At the r²SCAN+rVV10 level, CaAgBi (Pnma) shows a ΔE$_f$ of -0.6 eV atom⁻¹. According to r²SCAN+U, PtCu$_2$O$_4$ (C2/m, #12) has a crystal density of 8.12 g/cm3 and a decomposition energy (negative if stable) of 108 meV/atom. According to r²SCAN+rVV10, PtSn3O5 (Pm) has a ΔE$_f$ of -1.7 eV atom⁻¹. According to r2SCAN, SrAuGaSe3 (C2/m) has a crystal density of 6.21 g/cm3 and a crystal binding energy relative to isolated atoms of 3.66 eV atom⁻¹. At the r²SCAN+rVV10 level, AlGaNi$_2$S$_5$ (P$\bar{3}$m1, #164) shows a mean atomic volume of 18 A^3/atom. According to r2SCAN, Ru$_{16}$TaSi$_{15}$ (Fm$\bar{3}$m, #225) has a crystal density of 9.13 g/cm3, a crystal binding energy relative to isolated atoms of 6.21 eV atom⁻¹ and a density of states at the Fermi energy of 0.138 per eV per atom. According to PBEsol, Al$_2$FeLu (Cmcm, #63) has a magnetic moment per atom of 0.2 μ_B/atom. At the r²SCAN+rVV10 level, Au$_5$Se$_2$ (P2$_1$/m, #11) (spin-paired calculation) shows a ΔE$_f$ of 0.0 eV atom⁻¹. At the r²SCAN+rVV10 level, RuWO6 (P4/m) shows a magnetic moment per atom of 0.0 μ_B/atom. At the r²SCAN+U level, Rh$_2$FeCuO$_5$ (P$\bar{6}$m2, #187) shows a largest site-resolved magnetic moment of 3.69 μ_B and an energy gain of the FM state over the most stable alternative spin configuration of -295 meV per magnetic atom. At the r²SCAN+rVV10 level, 2H-VS$_2$ (P6$_3$/mmc, #194) shows a computed E$_g$ of 0.1 eV. At the r²SCAN+U level, FeZrO4 (P21/c) shows a ΔE$_f$ of -2.5 eV atom⁻¹. At the r2SCAN level, Zn2ZrO4 (P4122) shows a ΔE$_f$ of -2.4 eV atom⁻¹. According to r2SCAN, ReRuO$_4$ (Pnc2, #30) has a magnetic moment per atom of 0.0 μ_B/atom. At the r²SCAN+U+rVV10 level, MoBr3 (R-3c) shows a B$_0$ of 40 GPa. At the r2SCAN level, ScCuZnP2 (P3m1) shows a mean atomic volume of 16 A^3/atom.